formula & space group & system & theory & remark & result \\
\hline
SnTiSe2S2 & P3m1, trigonal & SL with (m, n) = (4, 4) & PBE+D3(BJ) & - & density 4.875 g/cm³; mean distance to the nearest neighbour 2.559 Å; lattice constant a 3.604 Å; lattice constant c 23.54 Å; mean distance from S to its 3 nearest neighbours 2.517 Å; mean distance from Se to its 3 nearest neighbours 2.618 Å \\
Sn4Ni7 & P-6m2, hexagonal & - & optB88-vdW & - & calculated band gap 0.00 eV \\
Rb2NaAuO & P4/mmm & - & PBEsol+D3(BJ) & - & volume 26.1 Å³/atom \\
PbCa3 & Pm-3m, cubic & - & DFT (PBEsol) & doubtful & density of states within about 0.4 eV of the Fermi level 0.369 states/eV per atom \\
ZnMgIn2Si2N6 & P1, triclinic & SL with (m, n) = (2, 2) & r2SCAN meta-GGA & - & calculated band gap 2.29 eV \\
NbSe2 & - & ultrathin sheet, two monolayers in the same orientation, selenium above selenium & PBE+D3(BJ) & - & density of states within about 0.2 eV of the Fermi level 0.887 states/eV per atom; binding energy of the two layers 0.400 J/m² \\
Na2Cs2TeS & P4mm, tetragonal & SL with (m, n) = (1, 1) & DFT (PBE) & - & volume 36.2 Å³/atom \\
MoHfCN & P3m1, trigonal & SL with (m, n) = (1, 1) & DFT (PBE) & - & formation energy -0.43 eV/atom \\